Simulation summary

We ran scalar-relativistic r2SCAN on an isolated Ti⁰–Te⁰ atom pair (lowest electronic state found, the interaction energy over the bare nuclei's repulsion) (remark: not checked against measurements) and found that its screening function (0.6 Å apart) is 0.0386, its screening function (0.7 Å apart) is 0.0264, its screening function (0.8 Å apart) is 0.0189 and its screening function (0.9 Å apart) is 0.0141.
We ran scalar-relativistic r2SCAN on an isolated Sr⁰–I⁰ atom pair (lowest electronic state found, the interaction energy over the bare nuclei's repulsion) (remark: not checked against measurements) and found that its screening function (2.4 Å apart) is -0.000135 and its screening function (2.6 Å apart) is -0.000261.